Calculated properties

| formula | symmetry | case | theory | remark | result |
|---|---|---|---|---|---|
| TiZrSnS6 | R3 | - | rev-vdW-DF2 | - | mean atomic volume 21.7 Å³/atom |
| Co3CuAl3 | R3m | under uniaxial strain of +1.5% in the [0001] direction | PBEsol+DMFT | - | theoretical electronic band gap 0.00 eV |
| As2SO2 | C2 | +4.5% biaxial strain parallel to (001) | HSE06+D3 | - | mean atomic volume 21.9 Å³/atom |
| ZrRu2N | P4/nmm | - | PET-OMat-S (machine-learned potential) | without LO-TO splitting | top zone-centre optical mode 575 1/cm |